DFT results

compound & space group & case & method & result \\
\hline
η2-CuAl & - & (10-1) facet & r2SCAN & E_surf 1.45 J/m2 \\
CaLaMnFeO6 & Pc & - & r²SCAN+U & magnetization M 0.80 μB/atom \\
Zr2InN MAX phase & - & (10-10) facet & RPBE & hydrogen adsorption energy calculated with the RPBE functional -0.57 eV \\
V4P3 & Cmcm & - & r2SCAN & average volume per atom 13.2 Å^3/atom \\